{"compound": "monoclinic W4Zn3CdO16", "space_group": "P2, #3", "system": "+2% (100) biaxial strain, out-of-plane dimension fixed", "method": "DFT-PBEsol", "εs": 22.8}
{"compound": "hexagonal vanadium diboride", "method": "hybrid DFT (HSE06)", "density of states within about 0.2 eV of the Fermi energy [states/eV per atom]": 0.302, "mean carrier speed at the Fermi energy [10⁵ m/s]": 6.214}
{"compound": "tetragonal AlHfSc2N", "space_group": "P4/mmm, #123", "method": "MS2", "mean atomic volume [Å3/atom]": 16.9}
{"compound": "rhombohedral magnesium selenide", "space_group": "R3m, #160", "system": "uniaxial strain ∥ [1-100]: +0.8%", "method": "DFT (r2SCAN)", "length of lattice vector a [Å]": 4.231, "c-axis length [Å]": 30.65, "ρ [g cm⁻³]": 3.266, "average nearest-neighbor distance ⟨dNN⟩ [Å]": 2.572, "smallest first-neighbour distance of selenium [Å]": 2.571, "longest center-to-vertex distance in the Se coordination polyhedron [Å]": 2.579, "expt.": "unstrained MgSe (rock salt, Fm-3m): density = 4.21 g/cm³"}
{"compound": "orthorhombic PtRuO4", "space_group": "Cmmm, #65", "system": "(001)-plane biaxial strain: +1.2%", "method": "SevenNet-0 (machine-learned potential)", "E_strain [meV per atom]": 2.158, "⟨σ∥⟩ (tension positive) [GPa]": 2.663}
{"compound": "YNi3Mn2", "space_group": "P6/mmm", "method": "DFT-PBEsol", "c13 [GPa]": 80.28, "c33 [GPa]": 273.6, "c44 [GPa]": 69.56, "maximum site-projected spin moment [μ_B]": 2.961, "ν_VRH": 0.249, "longitudinal wave velocity of the polycrystalline aggregate [km s⁻¹]": 5.484}
{"compound": "tetragonal Al4Co5Ge", "space_group": "P4/mmm, #123", "method": "DFT-PBEsol", "magnetic moment per atom [μB/atom]": 0.12}
{"compound": "monoclinic Cd3PbSe3S", "space_group": "Cm, #8", "method": "hybrid DFT (HSE06)", "calculated band-gap energy [eV]": 2.07}
{"compound": "tetragonal Mg4CdS4Se", "space_group": "I-4m2, #119", "system": "(110)-plane biaxial strain: -3%", "method": "optB86b-vdW", "mean atomic volume [Å3/atom]": 23.4}
{"compound": "full-Heusler InNi2Ti", "method": "MACE-MPA-0 (machine-learned potential)", "lowest q = 0 optical phonon frequency ν_opt (minus sign if imaginary) [cm⁻¹]": 111.6}
{"compound": "rhombohedral Al4Ga3InSb8", "space_group": "R3m, #160", "method": "DFT-PBEsol", "remark": "doubtful", "phonon thermal conductivity along the c-axis at room temperature [W m⁻¹ K⁻¹]": 9.569}
{"compound": "BaMnCoP2", "space_group": "I-4m2", "method": "DFT (r2SCAN)", "bulk modulus K [GPa]": 96}
{"compound": "trigonal beryllium sulphide", "space_group": "P-3m1, #164", "system": "fixed BeSe cell", "method": "B1WC", "calculated smallest valence-to-conduction band gap at the same k-point [eV]": 5.522}
{"compound": "tetragonal W2TiSb", "space_group": "P42/mmc, #131", "method": "SevenNet-0 (machine-learned potential)", "bulk modulus K [GPa]": 218}
{"compound": "cubic zinc peroxide", "space_group": "Pa-3, #205", "system": "(001)-plane biaxial strain: +3%", "method": "DFT-PBEsol", "mean atomic volume [Å3/atom]": 9.9}
{"compound": "In2Au3Sb5", "space_group": "R3m", "method": "DFT-PBEsol", "ΔEf [eV per atom]": 0.12}